formula & space group & case & experiment & method & remark & result \\
\hline
Ti$_{3}$Co$_{2}$Al$_{3}$ & P$\bar{6}$2m & (10$\bar{1}$0)-oriented surface, 11.6 Å thick film & - & DFT (PBEsol) & - & surface energy γ 2.5 J m-2 \\
Rb$_{2}$SnBr$_{2}$Cl$_{4}$ & I4/mmm & - & - & r2SCAN+D3(BJ)-ATM & - & volume per atom 30 Å³/atom \\
W$_{2}$TiVO$_{8}$ & Imm2 & - & - & r2SCAN meta-GGA & - & DOS near E$_{F}$ (about ±0.4 eV) 0.465 states/eV per atom \\
NiAu4Cu3Sn4 & Pmmm & - & - & HSE06 hybrid DFT & - & DOS near E$_{F}$ (about ±0.4 eV) 0.285 states/eV per atom \\
wurtz-stannite MgCu$_{2}$SiS$_{4}$ & - & Cr on the Si site ($\mathrm{Cr_{Si}}$), 1-in-4 replacement & - & DFT (PBEsol) & - & total spin moment per cell 1.995 Bohr magnetons; maximum local spin moment 1.978 Bohr magnetons \\
UReB$_{4}$ & Cmmm & - & - & MS1 & doubtful: it includes the strain energy of another functional's geometry & ΔE$_{f}$ -0.4 eV per atom \\
Ag$_{2}$Cu$_{4}$AsPS$_{8}$ & Pm & - & - & HSE06 hybrid DFT & - & median optical excitation energy 6.279 eV; formation energy referenced to the Pmn21 phases of AgCu$_{2}$PS$_{4}$ and AgCu$_{2}$AsS$_{4}$ 1.452 meV atom⁻¹ \\
InGa$_{4}$As$_{5}$ & Cm & Si on the As site ($\mathrm{Si_{As}}$) (site 4 of 5), 1-in-15 replacement & Ga0.8In0.2As (alloy, F-43m): band gap 1.13 eV (film, 300 K, direct, epitaxial single crystal on (100) GaAs, n = 1e17 to 1e18 cm-3, electroreflectance) & HSE06 hybrid DFT & - & theoretical max. energy gap near E$_{F}$ 0.984 eV; theoretical electronic gap between occupied and empty levels 0.000 eV \\
Ti$_{5}$Al$_{2}$N$_{3}$ & R$\bar{3}$m & - & - & r2SCAN meta-GGA & - & unit cell dimension a 2.978 Å; c 48.20 Å \\
ScBiS$_{2}$ & C2/c & (010)-oriented surface, 9.1 Å thick film & - & BEEF-vdW & doubtful: it includes the strain energy of another functional's geometry & surface energy γ 0.6 J m-2 \\
Sc4S & R-3m & (10-11) surface, 5.8 Å film & - & DFT (PBEsol) & doubtful: the cells may differ in a second way, such as a distortion that only some of them made, so their differences needn't come from the stated change & surface energy γ 1.0 J m-2 \\
Zr3RhGa5 & P-62m & (10-10) surface, 5.7 Å film & - & r2SCAN meta-GGA & - & DOS near E$_{F}$ (about ±0.2 eV) 0.663 states/eV per atom \\